According to r²SCAN+rVV10, a (110) slab of orthorhombic Cd2MgSe2S (Cmc2_1) (outermost layer MgCdSeS, subsurface CdSe) has a perpendicular relaxation of the outermost selenium atoms away from the slab's central plane of 0.19 Å, a perpendicular relaxation of the outermost cadmium atoms away from the slab's central plane of -0.45 Å, a perpendicular relaxation of the outermost sulfur atoms away from the slab's central plane of 0.10 Å and a perpendicular relaxation of the outermost magnesium atoms away from the slab's central plane of -0.47 Å.
According to r²SCAN+rVV10 with HSE06 band edges, interstitial Se (Se_i) in trigonal ordered MgTe0.5Se0.5 (P3m1) has a number of unpaired electrons in the +1 charge state of 1, a number of unpaired electrons in the 0 charge state of 0.00 and a number of unpaired electrons in the -2 charge state of 0.00.
At the r2SCAN level, the neutral Ti vacancy (V_Ti) in orthorhombic Ti5CaO11 (Pnma) (8d site (0.23, 0.58, 0.5), Ti-rich conditions) shows a formation enthalpy of 13.21 eV.
According to DD-RSH-CAM, interstitial Be in wurtzite BeO (P63mc) (remark: further charges may be stable) has a no-phonon line energy for hole trapping by the defect in charge state +1 of 7.88 eV, a structural relaxation energy after a defect of charge +1 captures a hole of 2.35 eV, a mean phonon energy ħω for hole capture at q = +1 of 107 meV, a lower-bound Huang-Rhys factor for capture of a hole by the defect with charge +1 of 22.0, a classical hole capture barrier from the configuration coordinate diagram (initial charge +1) of 3.25 eV and a free-to-bound emission peak (radiative hole capture, initial q = +1) of 5.53 eV.
At the r2SCAN level, a (001) slab of tetragonal MgCu2SiSe4 (I-42m) (outermost layer half a plane of Cu, subsurface 2 Se, from the bulk band edges) shows an electron affinity of 3.61 eV.
At the r²SCAN+rVV10 with HSE06 band edges level, Cu vacancy in AgCu2NbSe4 (P-42m) (in the growth that favours it most) shows a defect formation energy of the 0 charge state for E_F at the valence band edge of 1.14 eV and a defect formation energy of the -1 charge state for E_F at the valence band edge of 1.31 eV.
According to r2SCAN, Sn on Ga's site next to interstitial H in zinc-blende GaAs (F-43m) has an E_b (positive = bound) for (Sn_Ga–H_i)^2+ formed from Sn_Ga^+ + H_i^+ of -0.35 eV and an E_b (positive = bound) for (Sn_Ga–H_i)^0 formed from Sn_Ga^+ + H_i^- of 0.58 eV.
According to r2SCAN, a (10-10) slab of rhombohedral Ge3PO4F3 (R3) (outermost layer half a plane of F, subsurface Ge (out of GeF), GeO (out of Ge2O) and O, from the bulk band edges) has a VBM depth below vacuum of 7.33 eV.
According to r2SCAN, the neutral O vacancy (V_O) in cubic indium germanate (In2Ge2O7) (Fd-3m) (at (0.42, 0.12, 0.12), Wyckoff 48f, μ_O at the O-rich limit) has a ΔE_f without atomic relaxation of 5.00 eV and a change in total magnetic moment of 0.0 Bohr magnetons.
According to r²SCAN+rVV10, trigonal Gd2PbBr2 (P-3m1) has a calculated energy gap of 0.15 eV.
According to r2SCAN, a substitutionally disordered alloy of Zr0.75Nb2.25Zn3N (Fd-3m) has an E_f of -0.67 eV per atom.
According to r2SCAN, a (010) slab of orthorhombic ordered Ga0.5Al0.5N (Pmc2_1) (outermost layer GaN, subsurface AlN) has an offset of occupied surface levels above the VB edge of 0.24 eV, a depth of empty surface states below the conduction band minimum of 0.52 eV and a direction-averaged surface stress (tensile positive) of -1.6 N/m.
According to r2SCAN, the (0001) surface of D024 TiPd3 (P63/mmc) (ending in TiPd3 over TiPd3) has an average surface formation energy of 1.72 J m⁻² and a mean surface stress (f_xx + f_yy)/2 (tension positive) of 1.7 N/m.
At the r2SCAN level, a defect pair of a C substitutional on N and a Ca substitutional on Al (C_N–Ca_Al) in w-aluminum nitride (remark: C_N–Ca_Al(+4) may not be converged) shows a trap level E_t − E_v (0/4+) of 0.30 eV.
According to r²SCAN with HSE06 band edges, the O vacancy (V_O) in rhombohedral CrMnK3O8 (R3m) (Wyckoff 9b, (x, y, z) = (0.18, 0.82, 0.3)) (remark: further charges may be stable) has a number of unpaired electrons in the +2 charge state of 0.00 and a number of unpaired electrons in the +1 charge state of 1.
At the r²SCAN+U level, a substitutionally disordered alloy of Y0.5Ca0.5TiO3 (Pnma) shows an E_f of -3.53 eV per atom.